| Compound | System | Theory | Remark | ¹⁷O quadrupole coupling C_Q (eQV_zz/h) [MHz] |
|---|---|---|---|---|
| low-density non-crystalline InGaZnO4 (mass density 5.24 g/cm³) | O atom (bonded to 2 In and 1 Ga; 3.72 Å from the defect) at interstitial H (charge -1; as H on metal; nearest metals In at 1.8 Å, In at 1.9 Å, Zn at 2.6 Å, Ga at 2.8 Å and In at 3.4 Å) | HSE06 on r2SCAN geometries | such values missed their lab check; a learned potential made the glass; usually not the lowest form at this charge; includes a lasting rearrangement of the glass | 5.66 |